First-principles data

crystal; case; method; result
transition state 1 in the aqueous-phase In–Sb scission of the InSb model cluster InCl2(H2O)-SbH2 by H3PO4; "3 further explicit waters, etchant at 1 mol/L, a path on which the metal first binds the new group; at this point: In-O forms"; B3LYP-D4/C-PCM; "In–Sb distance to the leaving group 2.784 Å; magnitude of the imaginary frequency ν‡ 34 1/cm; forming In–O bond distance 2.660 Å; bond angle between the attacking and departing groups 85 degrees"
InSb model cluster InCl2(H2O)-SbH2 at the second transition state of its indium–antimony bond scission by HBr in aqueous medium; "3 further explicit waters, etchant at 1 mol/L, its parts already together, a path on which the metal first binds the new group; at this point: H transfer"; B3LYP-D4/C-PCM; "In–Sb distance to the leaving group 2.777 Å; magnitude of the imaginary frequency ν‡ 473 1/cm"